Computed values

bare Ru(0001) surface, full inhibitor layer of benzenethiol (bound by PhSH → C6H5S* + ½ H2), supercell area 1.57 nm², surface density 1.9 molecules per nm² by r2SCAN+rVV10 → mean length of the S-Ru bonds to the surface 2.54 Å, mean length of the C-Ru bonds to the surface 2.32 Å, mean Bader charge of a molecule's largest adsorbed fragment -0.84 e, change in the cell's dipole moment from the uninhibited surface (positive if its positive end points outward) 1.12 e Å
Co native oxide surface model: wurtzite CoO(0001), 5.7 OH/nm², all bridging, reaction C6H11O* + H* → C6H12O at a full inhibitor layer of 3-hexyne (bound by hexyne + H* → C6H11*; 2.8 per nm²), 1.40 nm² periodic slab model by transition-state theory on optB88-vdW//r2SCAN+rVV10 (remark: r2SCAN+rVV10 missed its lab check on layers' densities and losses; this method nearly closes the oxide's gap) → Arrhenius activation energy of desorption of the gaseous product (250 °C) 0.83 eV, log10 of the rate constant of desorption of the gaseous product in s⁻¹ (250 °C) 10.5
amorphous HfO2 with 6.7 OH/nm², reaction O-H* + HfCl4 → O-HfCl3* + HCl at a full inhibitor layer of hexafluoroacetylacetone (enol) (bound by Hhfac + OH* → C5HO2F6* + H2O; 2.5 per nm²), less one molecule per cell,, 1.19 nm² supercell, gas pressure 10 Pa by transition-state theory on ωB97M-V//r2SCAN+rVV10 (remark: not checked against measurements; one patch of a glass that a learned potential made; the reference layer relaxed to a lower form; with estimated vibrations) → Arrhenius activation energy of the reaction from the adsorbed state (250 °C) 0.80 eV, log10 of the rate constant of the reaction from the adsorbed state in s⁻¹ (250 °C) 5.4, log10 of the reverse rate constant in s⁻¹ (250 °C) 10.4, Arrhenius activation energy of desorption of the gaseous product (250 °C) 0.50 eV, log10 of the rate constant of desorption of the gaseous product in s⁻¹ (250 °C) 9.4, log10 of the reaction probability per collision (250 °C) 0.0
amorphous WO3, OH coverage 4.1 nm⁻² (native WOx model), reaction MoCl5 → MoCl4* + Cl* at a full inhibitor layer of butylphosphonic acid (bound by BuPO3H2 + OH* → PC4H10O3* + H2O; 1.4 per nm²), 1.46 nm² supercell, gas pressure 10 Pa by transition-state theory on r2SCAN+rVV10 (remark: not checked against measurements; from a constrained structure, not a true saddle; one patch of a glass that a learned potential made; the top may be a constrained point on the way into the layer; with estimated vibrations) → log10 of the rate constant of the reaction from the adsorbed state in s⁻¹ (400 °C) 8.5
bare W(110) surface, reaction Hf(MeCp)2Me(OMe) → Hf(MeCp)2(OMe)* + Me* (Hf(MeCp)2Me(OMe) = methoxo(methyl)bis(methylcyclopentadienyl)hafnium) at a full inhibitor layer of butanethiol (bound by BuSH → C4H9S* + ½ H2; 6.1 per nm²), 1.48 nm² supercell, gas pressure 10 Pa by transition-state theory on rev-vdW-DF2//r2SCAN+rVV10 (remark: not checked against measurements; from a constrained structure, not a true saddle; the final products' energy is unknown; with estimated vibrations) → log10 of the net rate per site in s⁻¹, ignoring competing reactions (150 °C) -92.1, log10 of the net rate per site in s⁻¹, ignoring competing reactions (250 °C) -75.5, log10 of the net rate per site in s⁻¹, ignoring competing reactions (350 °C) -64.2
amorphous SiO2 with 4.1 OH per nm², reaction AlHMe2 → AlC2H6* + H* (AlHMe2 = hydridodimethylaluminium) at a full inhibitor layer of (dimethylamino)trimethylsilane (bound by SiMe3(NMe2) + H* → SiC3H9* + C2H7N; 2.8 per nm²), 1.45 nm² cell, gas at 10 Pa by transition-state theory on optB88-vdW//r2SCAN+rVV10 (remark: not checked against measurements; one patch of a glass that a learned potential made; the slab has a lower form; with estimated vibrations) → log10 of the net rate per site in s⁻¹, ignoring competing reactions (150 °C) -3.0, log10 of the net rate per site in s⁻¹, ignoring competing reactions (250 °C) -2.9, log10 of the net rate per site in s⁻¹, ignoring competing reactions (350 °C) -2.8
amorphous MoO3 with 4.1 OH/nm² (model of the native oxide on Mo), reaction Ru(tmm)(CO)3 → Ru(tmm)(CO)2* + CO (Ru(tmm)(CO)3 = tricarbonyl(trimethylenemethane)ruthenium) at a full inhibitor layer of acetic acid (bound by AcOH + OH* → C2H3O2* + H2O; 4.1 per nm²), 1.46 nm² supercell, gas pressure 10 Pa by transition-state theory on r2SCAN+rVV10 (remark: not checked against measurements; a structure isn't fully relaxed; from a constrained structure, not a true saddle; one patch of a glass that a learned potential made; the reference layer relaxed to a lower form; with estimated vibrations) → log10 of the net rate per site in s⁻¹, ignoring competing reactions (250 °C) -11.8, log10 of the net rate per site in s⁻¹, ignoring competing reactions (350 °C) -9.8
bare TiN(100) surface, reaction LaCp3 → La(C5H5)2* + C5H5* (LaCp3 = tris(cyclopentadienyl)lanthanum) at a full inhibitor layer of aniline (bound by aniline → C6H6N* + ½ H2; 4.5 per nm²), 1.78 nm² periodic slab model by r2SCAN+rVV10 (remark: not checked against measurements; a surface atom is drawn up, over an unknown barrier; from a constrained structure, not a true saddle; its electronic state is in doubt) → activation barrier (from the adsorbed state) 7.98 eV
model Ru native oxide: disordered RuO2 overlayer on Ru(0001), 3.8 OH per nm², reaction C3H9OSi* + H2O → C3H10OSi + OH* at a full inhibitor layer of (dimethylamino)trimethylsilane (bound by SiMe3(NMe2) + H* → SiC3H9* + C2H7N; 2.5 per nm²), 1.57 nm² supercell, gas pressure 10 Pa by transition-state theory on optB88-vdW//r2SCAN+rVV10 (remark: r2SCAN+rVV10 missed its lab check on layers' densities and losses; a higher saddle may lie on the way; a structure isn't fully relaxed; its electronic state is in doubt; one patch of a glass that a learned potential made; the loss may only thin the layer) → log10 of the net rate per site in s⁻¹, ignoring competing reactions (150 °C) -3.8, log10 of the net rate per site in s⁻¹, ignoring competing reactions (250 °C) -3.0, log10 of the net rate per site in s⁻¹, ignoring competing reactions (350 °C) -2.5, log10 of the net rate per site in s⁻¹, ignoring competing reactions (450 °C) -2.1
clean Ru(10-10) vs. methylated amorphous SiO2 as a proxy for SiOCH, with Si-CH3 and OH densities of 2.8 and 1.4 nm⁻², initial uptake of bis(ethylcyclopentadienyl)ruthenium with no inhibitor, under 10 Pa of precursor by transition-state theory on optB88-vdW//r2SCAN+rVV10 (no better than guessing on published processes) (remark: r2SCAN+rVV10 missed its lab check on sticking probabilities; first steps on ideal surfaces, not a film's selectivity; one patch of a glass that a learned potential made; the limits are for a further step that takes 1 s or no time; the slab may have a lower form; this approach missed its lab check on selectivity; uptake on Ru(10-10) may be too high; uptake on SiOCH may be too high) → lower limit of log10 of the uptake rate on Ru(10-10) over that on SiOCH (150 °C) 14.4, upper limit of log10 of the uptake rate on Ru(10-10) over that on SiOCH (150 °C) 18.1
amorphous InGaZnO4 with 6.9 OH/nm², functionalized by O-H* + MoOCl4 → O-MoOCl3* + HCl, H2 adsorbed, 1.16 nm² periodic slab model by HSE06-D3(BJ)//r2SCAN+rVV10 (remark: not checked against measurements; one patch of a glass that a learned potential made; the precursor's own reaction is doubtful; the reference surface relaxed to a lower form; the slab has a lower form) → molecular adsorption energy (negative if bound) -0.14 eV
amorphous Al2O3 with 7.2 OH per nm², Mo(CO)6 adsorbed on a full inhibitor layer of trimethoxy(phenyl)silane (bound by SiPh(OMe)3 + H* → SiC8H11O2* + CH4O; 1.8 per nm²), 1.11 nm² cell by HSE06-D3(BJ)//r2SCAN+rVV10 (remark: not checked against measurements; one patch of a glass that a learned potential made; the slab has a lower form) → molecular adsorption energy (negative if bound) -0.62 eV